Task: estimate the r²SCAN with half a core hole result for an O atom (neighbours Zn at 1.95 Å (which has 4 O), Ga at 1.97 Å (4 O), Zn at 2.02 Å (4 O), Zn at 2.18 Å (5 O)) in a-InGaZnO4 obtained at a quenching rate of 3 K ps⁻¹ (defect-free, quenched sample 2, 1 eV broadening, energy scale calibrated to ZnO's measured peak) (remark: not checked against measurements; a learned potential made the glass).
Answer: cross section at the 1st of 2 maxima in the O K-edge NEXAFS spectrum 1.18 Mb and σ_abs at O K-edge peak 2 of 2 1.37 Mb

Task: estimate the r²SCAN+rVV10 result for a 6-layer MoSe2 slab with the stacking sequence AbA BcB CaC AbA BcB CaC (sites lettered from the bottom, anions in capitals) (remark: not checked against measurements).
Answer: binding energy per pair of adjacent layers 21.77 meV/Å^2

Task: estimate the DFT (PBEsol) result for Mg interstitial migration in beta-N4Si3 (space group P6_3/m, hexagonal) (path: the lowest for long-range travel along one line, charge +2) (remark: not checked against measurements).
Answer: migration energy barrier 0.09 eV, volume of migration, defined as +∂Em/∂p 0.1 Å³, biaxial strain sensitivity of the activation energy for migration, (001) plane, tension positive -11 meV/% and dE_m/dε (uniaxial stress ∥ [100], tensile ε > 0) -3 meV/%

Task: estimate the rev-vdW-DF2 result for a single Cu adatom on clean TaC(100) (remark: the same calculation in r2SCAN+rVV10 missed its lab check on metal adatoms).
Answer: ΔE_ads from the free atom (negative = exothermic) -2.308 eV

Task: estimate the DFT (r2SCAN) result for CuTe2 (space group Pa-3) (r2SCAN structure).
Answer: ρ₀λ product (constant mean free path approximation) 20.1 ×10⁻¹⁶ Ω m²

Task: estimate the DFT (PBEsol) result for the band of the bend of CH bonded to two C and Ru (mixed with the bend of NH bonded to C and Ru; the 3rd highest in wavenumber of 7 such; one mode per cell) at the reacting site after the step aniline → NHPh* + H* (aniline dissociates at a bond to H) on bare Ru(0001) (1.0 nm² cell) (remark: such values missed their lab check in r2SCAN+rVV10; the product may have lower forms).
Answer: harmonic frequency ω 1228 cm-1

Q: What does DD-r²SCAN give for V_Ga in monoclinic Ga2O3 (on the Ga site with 4 O neighbours at a mean 1.84 Å, net spin 3 μB at charge +2 and 2 μB at charge +1) (remark: the same atoms are lower as another defect; the spin is unsure; the host also self-traps holes; such values missed their lab check)?
A: The E_opt (vertical), hole photoionization to the valence band from charge +2 is 2.69 eV.

Task: estimate the optB88-vdW//r²SCAN+rVV10 result for the reaction C4H4N* + H* → pyrrole at a full inhibitor layer of pyrrole (bound by pyrrole + OH* → C4H4N* + H2O; 3.3 per nm²) on amorphous HfO2 with 6.7 OH/nm² (1.19 nm² cell) (remark: r2SCAN+rVV10 missed its lab check on layers' densities and losses; one patch of a glass that a learned potential made).
Answer: activation energy 0.53 eV, reaction energy excluding product desorption 0.20 eV, reaction energy to the separated products 1.01 eV and E_des of the gaseous product 0.81 eV

Task: estimate the DFT (PBEsol) result for Fe_Ag in Ag (remark: this method missed its lab check).
Answer: one third of the trace of the isotropic elastic dipole tensor, Tr(P)/3 (positive if the defect expands the lattice) -2.8 eV

Task: estimate the LDA on r²SCAN geometries result for slip on (010) with slip vector [100] in IrSi (space group Pnma, orthorhombic) (between atomic planes 1.63 Å apart, axes b < a < c) (remark: not checked against measurements).
Answer: γ_usf with in-plane atomic positions held fixed and relaxation along the plane normal 1758 mJ/m²

Task: estimate the RPBE ΔSCF on r²SCAN+rVV10 geometries result for an O atom (in O4Ru; bonded to Ru, and to 2 Mo of the surface) of reacted RuO4 (split into O3Ru (on Mo) and O (on Mo)) on Mo(110) slab with a p(2×1) array of O adatoms in threefold-coordinated hollows (½ monolayer) (coverage 0.89 per nm²) (remark: not checked against measurements; other products may be lower).
Answer: ΔBE(O 1s) vs. O bonded to Ru in RuO4(g) (adsorbate-free surface work function Φ added) -4.04 eV

Task: estimate the ωB97X-D3(BJ) result for the gas-phase silylation Pt(MeCp)(CH3)3 + SiH2Cl2 → Pt(SiHCl2)(MeCp)(CH3)2 + CH4.
Answer: ΔSTS (298 K, 1 bar, singlet, step 2 of 2, vs. separated reactants) -196.7 J/(mol K) and zero-point energy contribution to the transition-state enthalpy relative to the separated reactants (singlet pathway, step 2 of 2) 1.0 kJ/mol

Task: estimate the PBEsol on r²SCAN geometries result for an interstitial Bi atom in amorphous hydrogenated silicon carbonitride, a-SiCN:H, containing 39 at.% H (mean over cells' lowest sites) (remark: not checked against measurements; the glass is a bond-switching model; inside a band).
Answer: (3+/2+) CTL above the VBM -0.38 eV

Task: estimate the DFT (r2SCAN) result for an In atom (neighbours O at 2.14, 2.16, 2.16, 2.23 and 2.27 Å; H at 1.92 Å; nearest metal Zn at 3.08 Å; 1.92 Å from the defect) at an O vacancy holding one H (charge -1; as H on metal; the missing O was bonded to 2 In and 2 Zn; nearest metals Zn at 2.0 Å, In at 2.1 Å, In at 2.3 Å, Zn at 2.4 Å and Ga at 2.7 Å) in In-Ga-Zn oxide (amorphous, 2:1:2 metal atomic ratio) (remark: not checked against measurements; a learned potential made the glass; it may ionize in a larger cell; metals trap two of the electrons, and in HSE06 such forms are almost never as stable as charge +1; without the cell's charged background, about 0.2 eV higher per unit of positive charge; with the core hole its sign may differ).
Answer: In 1s binding energy shift in the initial-state approximation, relative to the In mean in the pristine film 0.35 eV and initial-state In 1s core-level shift (CLS) from the same atom's binding energy in the pristine structure 0.34 eV

Task: estimate the PBE0-D4//rev-vdW-DF2 result for gaseous ZnC11H27N3O in the saturated vapor over solid Zn2(C10H24N3O)2(Me)2 (C10H24N3O has SMILES CN(C)CC([O-])(CN(C)C)CN(C)C) (molecular crystal, space group P21/c, 2 formula units per primitive cell) (remark: the same calculation in rev-vdW-DF2 missed its lab check on differences between like compounds; melting and decomposition are ignored; this method overstates metal-organics' vapor pressures, on average over tenfold).
Answer: amount fraction at the temperature at which the equilibrium vapour pressure is 1 Torr 0.0058

Task: estimate the r²SCAN+rVV10 result for a surface O atom (bonded to H and 2 Al; donating an H bond to O; 2.5 Å below the adsorbate-free surface's top heavy atom) beside intact adsorbed GaMe3 on amorphous Al2O3 with 7.2 OH per nm² (coverage 0.90 per nm²) (remark: one small patch, and a learned potential made the glass; the surface is metastable, as it has a lower form; a bond of the surface opens).
Answer: r(O-H) 1.02 Å, shortest O–Al bond 1.79 Å, maximum bond distance r_max(O–Al) 1.80 Å and length of the hydrogen bond donated to oxygen, measured between H and the acceptor 1.61 Å